Task: estimate the r2SCAN+rVV10 result for a CoC<sub>4</sub>N<sub>2</sub>H<sub>4</sub>Cl<sub>2</sub>(021) slab in Cmmm, No. 65 (terminated by 0.5 Cl (out of C<sub>2</sub>Cl), with 2 H, C<sub>2</sub>Cl<sub>0.5</sub> (out of C<sub>2</sub>Cl) and CoN<sub>2</sub> beneath).
Answer: displacement of surface chlorine atoms away from the middle of the slab -1.58 Å

Q: What does DFT (r2SCAN) give for the (100) surface of Sc2MgSi2 in P4/mbm (ending in half a plane of Mg over Si)?
A: The displacement of surface magnesium atoms away from the middle of the slab is 0.00 Å.

Q: What does DFT (r2SCAN) give for a SrRhGe<sub>3</sub>(100) slab in I4mm, No. 107 (SrRhGe<sub>3</sub>-terminated, with SrRhGe<sub>3</sub> beneath)?
A: The displacement of surface rhodium atoms away from the middle of the slab is -0.14 Å and the displacement of surface strontium atoms away from the middle of the slab is -0.07 Å.

Task: estimate the DFT (r2SCAN) result for a CaRu<sub>2</sub>GeC(112) slab in Cmcm, No. 63 (Ru-terminated, with Ge beneath).
Answer: displacement of surface ruthenium atoms away from the middle of the slab -0.12 Å

Q: What does r2SCAN+rVV10 give for a MgHg<sub>2</sub>S<sub>3</sub>(010) slab in Imm2, No. 44 (HgS-terminated, with MgS beneath)?
A: The displacement of surface sulfur atoms away from the middle of the slab is 0.16 Å and the displacement of surface mercury atoms away from the middle of the slab is -0.53 Å.

Task: estimate the DFT (r2SCAN) result for a Sr<sub>2</sub>B<sub>2</sub>O<sub>5</sub>(001) slab in P2<sub>1</sub>/c, No. 14 (O-terminated, with O and B beneath).
Answer: displacement of surface oxygen atoms away from the middle of the slab -0.85 Å

Task: estimate the DFT (r2SCAN) result for a LaRh<sub>2</sub>Sn<sub>4</sub>(101) slab in Pnma, No. 62 (Rh-terminated, with Sn, half a layer of Sn, half a layer of Sn, Sn, Rh, Rh and Rh beneath).
Answer: displacement of surface rhodium atoms away from the middle of the slab -0.28 Å

Task: estimate the DFT (r2SCAN) result for a CaPdF<sub>6</sub>(01-12) slab in R-3, No. 148 (F-terminated, with 2 F beneath).
Answer: displacement of surface fluorine atoms away from the middle of the slab 0.01 Å

Q: What does DFT (r2SCAN) give for the (100) surface of LaInO in P4/nmm (ending in LaInO over LaInO)?
A: The displacement of surface lanthanum atoms away from the middle of the slab is -0.11 Å, the displacement of surface indium atoms away from the middle of the slab is -0.88 Å and the displacement of surface oxygen atoms away from the middle of the slab is 0.02 Å.

Task: estimate the DFT (r2SCAN) result for a NiPd<sub>3</sub>(100) slab in P4/mmm, No. 123 (terminated by half a layer of NiPd, with 2 Pd beneath).
Answer: displacement of surface nickel atoms away from the middle of the slab -0.26 Å and displacement of surface palladium atoms away from the middle of the slab -0.13 Å

Task: estimate the DFT (r2SCAN) result for the (10-11) surface of Li2BeF4 in R-3 (ending in Be over Li).
Answer: displacement of surface beryllium atoms away from the middle of the slab -1.51 Å

Q: What does DFT (r2SCAN) give for a SrSiS<sub>3</sub>(11-1) slab in C2/m, No. 12 (S-terminated, with S and SiS beneath)?
A: The displacement of surface sulfur atoms away from the middle of the slab is -0.04 Å.

Task: estimate the DFT (r2SCAN) result for the (103) surface of Hf2Hg in I4/mmm (ending in Hf2Hg over Hf2Hg).
Answer: displacement of surface hafnium atoms away from the middle of the slab -0.08 Å and displacement of surface mercury atoms away from the middle of the slab 0.14 Å

Q: What does DFT (r2SCAN) give for the (112) surface of Fe6AlGe in P4/mmm (ending in Fe6AlGe over Fe6AlGe)?
A: The displacement of surface germanium atoms away from the middle of the slab is 0.26 Å and the displacement of surface aluminum atoms away from the middle of the slab is 0.23 Å.

Q: What does r2SCAN+rVV10 give for a BaMg<sub>2</sub>Sb<sub>2</sub>(101) slab in I4/mmm, No. 139 (Sb-terminated, with Mg beneath)?
A: The displacement of surface antimony atoms away from the middle of the slab is 0.01 Å.

Q: What does DFT (r2SCAN) give for a Gd<sub>3</sub>Zn<sub>11</sub>(011) slab in Immm, No. 71 (terminated by half a layer of Zn, with Zn and Zn beneath)?
A: The displacement of surface zinc atoms away from the middle of the slab is -0.34 Å.